interstitial F in amorphous In-Ga-Zn oxide (In:Ga:Zn = 2:3:1), at a site where it rests at charge -1 as a fluoride ion, with F bonded to Ga at 1.98 Å, In at 2.19 Å, Fermi level at the conduction band minimum, against ½F2 / HSE06 (relaxed in HSE06) (remark: a learned potential made the glass; not checked against measurements; one site in one model) / E^f (q = -1) -3.32 eV
the hcp Ru(0001) / bcc Mo(110) junction, listed from the bottom up, matched at 12:11 surface cells, strained by up to 2%, each crystal's close-packed rows turned from the last one's by 14° / LAK + Landauer transport (remark: the same calculation in r2SCAN missed its lab check; an idealized interface) / resistance-area product 0.923 fΩ m² / average reflection probability R for electrons incident from the lower Ru side 64.3 % / mean probability of electron backscattering into the upper Mo for incidence from that side 46.8 % / ballistic Landauer conductance per unit area 0.6014 ×10¹⁵ S/m²
reaction NiCl2* + SiI3* → NiCl* + SiClI3* on Ni-terminated δ-Ni2Si(100) (axes b < a < c) / r²SCAN+rVV10//rev-vdW-DF2 (remark: this method puts whole depositions too far uphill) / energy of reaction with all species adsorbed separately 1.35 eV
wurtzite AlN:Be (18.8% of cation sites) with compensating N vacancies (6.25% of N sites), single-domain, fully relaxed Al₃₉Be₉N₄₅ supercell, one special quasi-random structure / r2SCAN meta-GGA (remark: not checked against measurements) / e33 1.34 C/m2 / e31 -0.48 C/m2 / e15 -0.23 C/m2 / effective piezoelectric stress coefficient e31,f of a clamped film -0.89 C/m2
a fault with a vector of about [0.58 -0.66 0.5], which began as the Rh-rich antiphase boundary on (2 1 0) with displacement vector 1/2[1 -1 1] in CsCl-type RhAl / r2SCAN meta-GGA (remark: not checked against measurements; it slid to another displacement vector as it relaxed) / anti-phase boundary energy with μ_Al set to that of elemental aluminum 2.775 J/m²
zinc blende boron monophosphide (#216), Cr interstitial / G0W0 from r²SCAN + r²SCAN relaxation energies (remark: a lower state may be missing; less sure for a partly filled d or f shell; not converged with the cell's size; not checked against measurements) / (0/+1) donor level above the valence band 0.83 eV
bare Cu(111) slab, C atom (bonded to O and 2 C, and to Cu of the surface; C-O 1.44 Å, C-C 1.47 to 1.52 Å, C-surface Cu 2.05 Å) of intact adsorbed hexafluoroacetylacetone (enol), adsorbate coverage of 1.14 per nm² / r²SCAN ΔSCF on r²SCAN+rVV10 geometries (remark: not checked against measurements) / core-level C 1s binding-energy shift (relative to C bonded to O and 2 C in gaseous Hhfac, 1.31, 1.36 and 1.52 Å from its heavy neighbours, after adding the adsorbate-free surface's work function) -4.15 eV / initial-state part of the C 1s shift (relative to C bonded to O and 2 C in gaseous Hhfac, 1.31, 1.36 and 1.52 Å from its heavy neighbours, after adding the adsorbate-free surface's work function) -1.04 eV / final-state (screening) part of the C 1s shift (relative to C bonded to O and 2 C in gaseous Hhfac, 1.31, 1.36 and 1.52 Å from its heavy neighbours, after adding the adsorbate-free surface's work function) -3.11 eV
osmium (Os) (#194), isolated [2-1-10] nanowire with a diameter of 0.81 nm, made, 10 atoms in one repeat length / PBEsol on rescaled r²SCAN geometries (remark: not checked against measurements) / energy ΔE above the bulk crystalline phase (T = 0 K) 1.779 eV atom⁻¹ / excess energy per unit nominal surface area at 0 K 4.13 J/m²
amorphous In-Ga-Zn-O (In:Ga:Zn = 1:1:4), O atom (neighbours Zn at 2.02 Å (which has 5 O), Zn at 2.04 Å (4 O), In at 2.11 Å (4 O), Zn at 2.19 Å (6 O); 2.56 Å from the defect) at interstitial H (charge -1; as H on metal; nearest metals Zn at 1.7 Å, In at 1.8 Å, Zn at 2.6 Å, Ga at 3.2 Å and Zn at 3.2 Å) / HSE06 ΔSCF on r²SCAN geometries (remark: not checked against measurements; a learned potential made the glass; usually not the lowest form at this charge; without the cell's charged background, about 0.2 eV higher per unit of positive charge) / O 1s chemical shift in binding energy, referenced to the average of all O sites in the defect-free film -1.09 eV
dimerized Si(100)-(2×1) with one terminal Si-F bond per dimer atom, etch step (*Si)2(*SiF)Si• + CH2F2(g) → (*Si)2(*SiF)SiF + CH2F(g) (the dangling bond taking F from CH2F2), cell area 1.18 nm² / r²SCAN+rVV10 / new Si-F bond length in the product 1.60 Å
amorphous In-Ga-Zn-O (In:Ga:Zn = 4:2:3), O atom (bonded to 4 In; 3.39 Å from the defect) at an O vacancy (charge 0; the missing O was bonded to 3 In and 1 Zn; nearest metals In at 1.7 Å, In at 2.1 Å, Zn at 2.4 Å, In at 2.7 Å and Zn at 3.1 Å) / HSE06 on r²SCAN geometries (remark: such values missed their lab check; a learned potential made the glass; it may ionize in a larger cell) / ¹⁷O NMR quadrupolar coupling parameter C_Q 2.85 MHz
electron-impact dissociative attachment of SnH₃Br gas forming SnH₃ and Br⁻ / PBE0-D3(BJ)//ωB97X-D3(BJ) (remark: not checked against measurements) / thermodynamic threshold energy at 0 K 0.13 eV
beta-Ga2O3 (C2/m), interstitial Li, charge +1, no free-carrier scattering, 1e20 defects/cm³ / PBEsol (partly with r²SCAN force constants) + T-matrix and Boltzmann transport (remark: the same calculation in r2SCAN missed its lab check on dopants that give free carriers; the defect's scattering is probably a little low) / average phonon-defect relaxation rate 1/τ at 1.5 THz, force-constant change only 1.7 ns⁻¹ / average phonon-defect relaxation rate 1/τ at 2 THz, force-constant change only 13 ns⁻¹ / average phonon-defect relaxation rate 1/τ at 3 THz, force-constant change only 47 ns⁻¹ / average phonon-defect relaxation rate 1/τ at 4 THz, force-constant change only 61 ns⁻¹ / average phonon-defect relaxation rate 1/τ at 6 THz, force-constant change only 66 ns⁻¹
pristine C54 TiSi₂(001), N atom (bonded to 2 H and N, and to Ti of the surface) of intact adsorbed N2H4, adsorbate coverage of 0.64 per nm² / PBEsol ΔSCF on r²SCAN+rVV10 geometries (remark: not checked against measurements; the thin slab distorts; the surface is metastable, as it has a lower form) / work-function-corrected N 1s BE shift (adsorbate-free surface Φ added) relative to N bonded to 2 H and N in gas-phase N₂H₄ -1.09 eV
amorphous In-Zn oxide (In:Zn = 5:1), Zn atom (bonded to 4 O at 1.88 to 2.14 Å), defect-free, quenched sample 2 / r2SCAN meta-GGA (remark: such values missed their lab check; a learned potential made the glass; the sign means little, as η is near 1) / ⁶⁷Zn quadrupolar coupling constant C_Q -23.0 MHz / electric field gradient asymmetry parameter 0.95
HfO₂ (polar orthorhombic Pca2₁) doped with La on 12.5% of the cation sublattice and charge-balanced by vacancies on 3.12% of O sites, film orientation (111), biaxial strain 0%, alloy model: one Hf₂₈La₄O₆₂ SQS, domain state: single, tensor axes: 1 = long axis, 3 = P direction from the fluorite reference / DFT-LDA (remark: not checked against measurements; the polar phase is strongly distorted) / elastic stiffness C44 74 GPa / elastic stiffness C55 67 GPa / elastic stiffness C66 90 GPa